crystal; space group; case; theory; remark; result; lab value
GeSiC2; R3m; at 10 GPa; DFT-LDA; doubtful: the gap is so narrow that the bands may be crossed or inverted; calculated VBM–CBM gap 0.1 eV; -
Au1 Ni4 Yb1; #216; -; r2SCAN meta-GGA; 4f moments left out; "density of states within about 0.2 eV of the Fermi energy 0.931 states/eV per atom; electron spin polarization in an energy window around E_F -64.51 %; max. atomic spin moment m_s 0.546 μ_B"; -
In1 Pt2 Sc3; #123; -; MACE-MPA-0 (machine-learned potential); -; mean atomic volume 20 Å3/atom; -
Ca2MgPd2; Immm; +0.8% biaxial strain in the (001) plane; HSEsol; -; mean atomic volume 22 Å3/atom; -
Au3 In4; #166; -; DFT (PBEsol); -; lowest zone-center optical phonon frequency (negative if imaginary) 37.01 cm^-1; -
Cu7 Ti1; #225; -; optB86b-vdW; -; "density of states within about 0.2 eV of the Fermi energy 0.739 states/eV per atom; electron spin polarization in an energy window around E_F 53.50 %; max. atomic spin moment m_s 0.496 μ_B"; -
Na2In2Se3Te; C2; -; DFT-LDA; -; calculated VBM–CBM gap 1.2 eV; -
zinc-blende SiGe; F-43m; at 1.5 GPa; WC; -; mean atomic volume 21 Å3/atom; -
Au1 Cr1 Se2; #160; -; r2SCAN meta-GGA; without LO-TO splitting; ω_max(Γ) 285 cm^-1; -
Cu1 La1 Pt2 Si2; #164; -; MACE-MPA-0 (machine-learned potential); without LO-TO splitting; ω_max(Γ) 282 cm^-1; -
C2ClNO; P-1; at 6 GPa; HSE06+D3(BJ); -; calculated smallest valence-to-conduction band gap at the same k-point 4.266 eV; -
YNiGa; P-6m2; -; AM05; -; heat of formation -0.6 eV atom⁻¹; -
Ba1 Sr2 Zn1; #99; -; DFT (PBEsol); without LO-TO splitting; ω_max(Γ) 108 cm^-1; -
Cd4 Mg1 S2 Se3; #160; -; TM; -; heat of formation -0.7 eV atom⁻¹; -
Bi2 S3; #15; -; PET-OMat-S+D3(BJ) (machine-learned potential); -; heat of formation -0.4 eV atom⁻¹; Bi2 S3 (Pnma): formation enthalpy -34.2 kcal/mol (298 K)
Mo1 Nb1 W8; #2; -4.5% (001) biaxial strain, out-of-plane dimension fixed; DFT-LDA; doubtful; density of states within about 0.2 eV of the Fermi energy 0.448 states/eV per atom; -